Computed values

PET-OMAD-S+D3(BJ) (machine-learned potential) gives Ga4TeSeS2 [P3m1] (-2% uniaxial strain along [1-100]) an E(ε) − E(0) of 2.374 meV/atom and a longitudinal stress in uniaxial tension (+) or compression (−) of -1.725 GPa.

r²SCAN gives ordered AlP0.5As0.5 [R3m, no. 160] (biaxially strained by -2.4% in the (11-20) plane) an E(ε) − E(0) of 13.94 meV/atom and a ⟨σ_∥⟩ (tension positive) of -4.322 GPa.

MACE-MPA-0 (machine-learned potential) predicts that PbRuO4 [P-42_1m, no. 113] ((100) in-plane biaxial strain of -3%, no out-of-plane cell relaxation) has an E(ε) − E(0) of 22.02 meV/atom and a ⟨σ_∥⟩ (tension positive) of -9.554 GPa.

PET-OMAD-S (machine-learned potential) predicts that ordered In0.5Al0.5N [R3m, no. 160] (+1.6% uniaxial deformation along [0001]) has an E(ε) − E(0) of 2.987 meV/atom and a longitudinal stress in uniaxial tension (+) or compression (−) of 4.674 GPa.